Computed values

Task: estimate the r2SCAN+rVV10 result for orthorhombic Y$_{2}$GeSb in No. 63.
Answer: interband imaginary permittivity ε″ at 0.5 eV 24, interband imaginary permittivity ε″ at 0.75 eV 21, interband imaginary permittivity ε″ at 1 eV 19, interband imaginary permittivity ε″ at 1.25 eV 17, interband imaginary permittivity ε″ at 1.5 eV 13 and interband imaginary permittivity ε″ at 2 eV 13

Q: What does r2SCAN+rVV10 give for tetragonal NpBr$_{4}$F in No. 87?
A: The magnetic moment at the Np site is 2.19 μB and the magnetic moment at the Br site is -0.12 μB.

Task: estimate the DFT (r2SCAN) result for orthorhombic ErCr$_{6}$Ge$_{6}$ in No. 38.
Answer: erbium 5d density of states at the Fermi energy per eV per erbium atom 0.34, chromium 3d density of states at the Fermi energy per eV per chromium atom 0.44, germanium 4s density of states at the Fermi energy per eV per germanium atom 0.021 and germanium 4p density of states at the Fermi energy per eV per germanium atom 0.12

Task: estimate the r2SCAN+rVV10 result for SrScBi3 in Pbcm.
Answer: n(Sc 3d) per atom summed over filled states 1.8, occupied Sc 3d band centre relative to E$_{F}$ -1.62 eV, n(Bi 6s) per atom summed over filled states 1.8, occupied Bi 6s band centre relative to E$_{F}$ -10.65 eV, n(Bi 6p) per atom summed over filled states 3.8 and occupied Bi 6p band centre relative to E$_{F}$ -2.14 eV

Task: estimate the r2SCAN+rVV10 result for triclinic C$_{9}$H$_{7}$FO in No. 2.
Answer: mean Bader atomic volume of carbon 9.4 Å^3, mean Bader atomic volume of hydrogen 6.4 Å^3, mean Bader atomic volume of oxygen 18.8 Å^3 and mean Bader atomic volume of fluorine 16.2 Å^3

Task: estimate the DFT (r2SCAN) result for AgAu6 in R-3.
Answer: color coordinate L* 89, a* 2, color parameter b* 20 and C*$_{ab}$ 20

Q: What does DFT (r2SCAN) give for orthorhombic Sc$_{3}$Ni$_{2}$Si$_{3}$ in No. 63 (remark: metallic, and in good metals electrons carry most of the heat)?
A: The electronic thermal conductivity from the Wiedemann–Franz law at 300 K is 18 W/(m·K), the ratio of bulk to shear moduli (K/G) is 1.59, the longitudinal sound velocity v$_{L}$ is 7.31 km/s, the shear-wave speed c$_{s}$ is 4.28 km/s, the average acoustic velocity is 4.74 km/s, the Debye temperature T$_{D}$ is 565 K and the theoretical minimum κ$_{L}$ is 1.4 W/(m·K).

Task: estimate the r2SCAN shifted to the HSE06 gap result for hexagonal CsCa(CO$_{3}$)F in No. 189.
Answer: refractive index for 589 nm light polarised normal to the c axis 1.63 and n (E ∥ c, λ = 589 nm) 1.53

Q: What does DFT (r2SCAN) give for TlCaHfF7 in Cmcm?
A: The EFG tensor eigenvalue V$_{zz}$ for Tl is -6.63 ×10²¹ V/m², the quadrupole asymmetry parameter for thallium is 0.62, the EFG tensor eigenvalue V$_{zz}$ for Ca is -1.44 ×10²¹ V/m², the quadrupole asymmetry parameter for calcium is 0.82, the magnitude of C$_{Q}$(Ca) is 1.42 MHz and the highest NQR transition frequency for Ca is 0.283 MHz.

Q: What does DFT (r2SCAN) give for orthorhombic Ti$_{6}$Fe$_{5}$Rh in No. 65?
A: The titanium 3d density of states at the Fermi energy per eV per titanium atom is 0.29, the iron 3d density of states at the Fermi energy per eV per iron atom is 0.45 and the rhodium 4d density of states at the Fermi energy per eV per rhodium atom is 0.21.

Task: estimate the DFT (r2SCAN) result for rhombohedral PdAu$_{2}$Sn$_{4}$ in No. 166.
Answer: worst-axis ρ$_{0λ}$ 15.3 ×10⁻¹⁶ Ω m²

Task: estimate the DFT (r2SCAN) result for orthorhombic CaAl$_{2}$ in No. 74.
Answer: NN Al–Al separation 2.70 angstrom and shortest Ca–Al bond length 3.16 angstrom

Q: What does r2SCAN+rVV10 shifted to the HSE06 gap give for triclinic C$_{3}$H$_{4}$LiN$_{7}$O in No. 2?
A: The absorption threshold for vertical transitions at α = 1 μm⁻¹ is 5.75 eV, the computed E$_{onset}$ − E$_{g}$ is 0.79 eV, the absorption threshold for vertical transitions at α = 10 μm⁻¹ is 5.76 eV, the direct-transition absorption coefficient α(589 nm) is 0.00 per μm and the ideal PCE at 0.5 μm absorber thickness (direct transitions only) is 0.0 %.

Q: What does DFT (r2SCAN) give for cubic Rh$_{2}$ZnAl in No. 225?
A: The volume-normalized absorption cross section of a small nanosphere in water (400–700 nm) is 18 μm²/μm³ and the volume-normalized absorption cross section of a small nanosphere in water (700–1350 nm) is 7.7 μm²/μm³.

Task: estimate the r2SCAN+U result for triclinic KNa$_{2}$TiF$_{6}$ in No. 1.
Answer: ΔH$_{f}$ -3.29 eV per atom

Q: What does r2SCAN+rVV10 give for Cs8In2O7 in P21/c?
A: The ratio of bulk to shear moduli (K/G) is 2.70, the longitudinal sound velocity v$_{L}$ is 3.11 km/s, the shear-wave speed c$_{s}$ is 1.55 km/s, the average acoustic velocity is 1.74 km/s, the Debye temperature T$_{D}$ is 175 K and the theoretical minimum κ$_{L}$ is 0.40 W/(m·K).